Calculated properties

harmonic transition-state theory on rev-vdW-DF2 gives the conversion of adsorbed NH₂ and adsorbed oxygen into adsorbed NH and adsorbed OH on Rh(100) (remark: this method missed its lab check on barriers; the barrier may be too low, as DFT didn't follow the whole path) a log10 k_fwd (s⁻¹ per site, unit coverages) at 200 °C of 7.8, a log10 k_fwd (s⁻¹ per site, unit coverages) at 300 °C of 8.6, a log10 k_fwd (s⁻¹ per site, unit coverages) at 400 °C of 9.1 and a log10 of the reverse rate constant in s⁻¹ at 300 °C, per site at unit coverages of 6.8.
harmonic transition-state theory on rev-vdW-DF2 predicts that Ru(dmbd)(CO)₃(ads) → Ru(CO)₃(ads) + dmbd(ads) on Ru(0001) bearing 3.8 NH per square nanometre (1.59 nm² cell, dmbd: 2,3-dimethylbutadiene) (remark: this method missed its lab check on clean surfaces' barriers; a ligand is bound by another atom than usual; a lower path may have been missed; only an estimate, as no saddle converged; may be too fast, as any rise to the separated fragments isn't counted) has a log10 k_f(200 °C) in s⁻¹ of -5.7, a log10 k_f(300 °C) in s⁻¹ of -2.3 and a log10 k_f(400 °C) in s⁻¹ of 0.0.
harmonic transition-state theory on rev-vdW-DF2 gives the reaction cyclo[C(O)CCHCHCHCH]* → cyclo[C(O)CCCHCHCH]* + H* on Ir(100) (remark: this method missed its lab check on barriers) a log10 k_f(200 °C) in s⁻¹ of 8.8, a log10 k_f(300 °C) in s⁻¹ of 9.7, a log10 k_f(400 °C) in s⁻¹ of 10.3 and a log10 of the reverse rate constant in s⁻¹ at 300 °C, per site at unit coverages of 7.4.
harmonic transition-state theory on r²SCAN+rVV10//rev-vdW-DF2 gives the reaction Ni(dmap)2* → Ni(CH3N(CH3)CH2C(CH3)O)(dmap)* + H* on Al/Ni-terminated NiAl(110) precovered with 4.9 C2H5 per nm² (1.64 nm² cell, dmap: 1-dimethylamino-2-propoxide) (remark: the same calculation in rev-vdW-DF2 missed its lab check on clean surfaces' barriers; the barrier may be too high, as the path starts above the reactants' lowest state; may be too fast, as any rise to the separated fragments isn't counted) a log10 k_f(200 °C) in s⁻¹ of 2.0, a log10 k_f(300 °C) in s⁻¹ of 3.8, a log10 k_f(400 °C) in s⁻¹ of 5.2 and a log10 of the unblocked reaction probability per gas-surface encounter at 300 °C (no blocking by the layer) of -7.4.
harmonic transition-state theory on r²SCAN+rVV10//rev-vdW-DF2 predicts that the reaction AlH3(N(CH3)3)* → AlH2(N(CH3)3)* + H* on Al-terminated θ-CuAl2(001) precovered with 0.5 iPr-amd per nm² (1.83 nm² cell, iPr-amd: N,N'-diisopropylacetamidinate) (remark: the same calculation in rev-vdW-DF2 missed its lab check on clean surfaces' barriers; may be too fast, as any rise to the separated fragments isn't counted) has a log10 k_f(200 °C) in s⁻¹ of 6.6, a log10 k_f(300 °C) in s⁻¹ of 7.9, a log10 k_f(400 °C) in s⁻¹ of 8.7 and a log10 of the unblocked reaction probability per gas-surface encounter at 300 °C (no blocking by the layer) of 0.0.
harmonic transition-state theory on rev-vdW-DF2 gives the reaction CH3CH(CH3)OH* → CH3CH(CH3)O* + H* on Mo(110) precovered with 3.6 PF3 per nm² (1.12 nm² cell) (remark: this method missed its lab check on clean surfaces' barriers; may be too fast, as any rise to the separated fragments isn't counted) a log10 k_f(200 °C) in s⁻¹ of 10.0, a log10 k_f(300 °C) in s⁻¹ of 10.5 and a log10 k_f(400 °C) in s⁻¹ of 10.9.
harmonic transition-state theory on optB88-vdW//rev-vdW-DF2 gives the surface reaction SiH₃N(CH₃)₂(ads) → SiH₂N(CH₃)₂(ads) + H(ads) on NiSi(111) (Ni/Si termination, Ni precoverage 7.8 nm⁻²) (periodic surface cell of 1.16 square nanometres) (remark: the same calculation in rev-vdW-DF2 missed its lab check on clean surfaces' barriers; an adsorbed state may be short-lived; it may split as it lands; may be too fast, as any rise to the separated fragments isn't counted) a log10 k_f(200 °C) in s⁻¹ of 13.0, a log10 k_f(300 °C) in s⁻¹ of 13.0 and a log10 k_f(400 °C) in s⁻¹ of 13.1.
harmonic transition-state theory on optB88-vdW//rev-vdW-DF2 predicts that bond scission in AlH(CH₃)₂* to give AlH(CH₃)* and CH₃* on the IrAl(110) slab terminated by Al and Ir and precovered with iridium at 15.6 atoms/nm² (periodic surface cell of 1.02 square nanometres) (remark: the same calculation in rev-vdW-DF2 missed its lab check on clean surfaces' barriers; a bond is so stretched that an adsorbate may be little more than its pieces; a pose with a barely broken bond is lower; an adsorbed state may be short-lived; it may split as it lands; further bonds break past the saddle) has a log10 k_f(200 °C) in s⁻¹ of 8.7, a log10 k_f(300 °C) in s⁻¹ of 9.4 and a log10 k_f(400 °C) in s⁻¹ of 9.9.
harmonic transition-state theory on optB88-vdW//rev-vdW-DF2 gives the reaction TiCpCl3* → TiCpCl2* + Cl* on Al-terminated γ-TiAl(110) precovered with 17.5 Al per nm² (periodic surface cell of 1.37 square nanometres) (remark: the same calculation in rev-vdW-DF2 missed its lab check on clean surfaces' barriers; an adsorbed state may be short-lived; may be too fast, as any rise to the separated fragments isn't counted) a log10 k_f(200 °C) in s⁻¹ of 11.8, a log10 k_f(300 °C) in s⁻¹ of 12.0 and a log10 k_f(400 °C) in s⁻¹ of 12.0.
harmonic transition-state theory on RPBE//rev-vdW-DF2 predicts that SiF₃CH₃* → SiF₂CH₃* + F* on the Mo/Si-terminated (110) surface of tetragonal MoSi₂ (remark: DFT didn't follow the whole path; the reactant is unbound in this method, so this means little) has a log10 k_f(200 °C) in s⁻¹ of 2.4, a log10 k_f(300 °C) in s⁻¹ of 4.2 and a log10 k_f(400 °C) in s⁻¹ of 5.4.
harmonic transition-state theory on RPBE//rev-vdW-DF2 gives the reaction TaH2Cp2* → TaHCp2* + H* on N-terminated ε-TaN(10-11) (remark: an adsorbate's ring lies on the surface, and has nearly left its metal) a log10 k_f(200 °C) in s⁻¹ of 11.7, a log10 k_f(300 °C) in s⁻¹ of 12.0, a log10 k_f(400 °C) in s⁻¹ of 12.2 and a log10 of the reverse rate constant in s⁻¹ at 300 °C, per site at unit coverages of 6.3.
harmonic transition-state theory on optB88-vdW//rev-vdW-DF2 predicts that SiH₃Cl(ads) → SiH₂Cl(ads) + H(ads) on iPr-amd-precovered (1.3 nm⁻²) Co/Si-terminated CoSi(100) (1.56 nm² cell, iPr-amd: N,N'-diisopropylacetamidinate) (remark: the same calculation in rev-vdW-DF2 missed its lab check on clean surfaces' barriers; it may split as it lands) has a log10 k_f(200 °C) in s⁻¹ of 10.6, a log10 k_f(300 °C) in s⁻¹ of 11.1 and a log10 k_f(400 °C) in s⁻¹ of 11.5.
harmonic transition-state theory on rev-vdW-DF2 gives CH₂CH(a) → C₂H₂(a) + H(a) on RuAl(110)-Al/Ru (remark: this method missed its lab check on barriers; the saddle is mainly another motion than the bond's breaking) a log10 k_f(200 °C) in s⁻¹ of 8.7, a log10 k_f(300 °C) in s⁻¹ of 9.4, a log10 k_f(400 °C) in s⁻¹ of 9.9 and a log10 of the reverse rate constant in s⁻¹ at 300 °C, per site at unit coverages of 1.9.
harmonic transition-state theory on RPBE//rev-vdW-DF2 predicts that the reaction NiCp(NO)* → Ni(cyclo[CCHCHCHCH])(NO)* + H* on Ni-terminated δ-Ni2Si(100) (axes b < a < c) precovered with 7.6 H per nm² (periodic surface cell of 1.05 square nanometres) (remark: the layer rearranges into a higher form than its reference, and a lower one may exist; the barrier may be too high, as the path starts above the reactants' lowest state; may be too fast, as any rise to the separated fragments isn't counted) has a log10 k_f(200 °C) in s⁻¹ of -1.2, a log10 k_f(300 °C) in s⁻¹ of 1.4 and a log10 k_f(400 °C) in s⁻¹ of 3.3.
harmonic transition-state theory on r²SCAN+rVV10//rev-vdW-DF2 gives Al(CH₃CH(CH₂)CH₃)F₂(ads) → AlF₂(ads) + CH₃CH(CH₂)CH₃(ads) on D0₂₃ ZrAl₃(110) (Al-terminated) (remark: the same calculation in rev-vdW-DF2 missed its lab check on barriers) a log10 k_f(200 °C) in s⁻¹ of 6.6, a log10 k_f(300 °C) in s⁻¹ of 7.7, a log10 k_f(400 °C) in s⁻¹ of 8.5, a log10 of the reverse rate constant in s⁻¹ at 300 °C, per site at unit coverages of 11.9 and a log10 of the fraction of gas-phase collisions with the surface that lead to reaction at 300 °C of 0.0.
harmonic transition-state theory on rev-vdW-DF2 gives the splitting of surface-bound MoO₂Br₂ into adsorbed MoO₂Br and one bromine adatom on the silicon-terminated (110) face of Mo₃Si precovered with 14.8 hydrogen atoms per square nanometer (periodic surface cell of 1.35 square nanometres) (remark: this method missed its lab check on clean surfaces' barriers; the layer rearranges into a higher form than its reference, and a lower one may exist; the barrier may be too high, as the path starts above the reactants' lowest state; may be too fast, as any rise to the separated fragments isn't counted) a log10 k_f(200 °C) in s⁻¹ of -2.0, a log10 k_f(300 °C) in s⁻¹ of 0.7 and a log10 k_f(400 °C) in s⁻¹ of 2.5.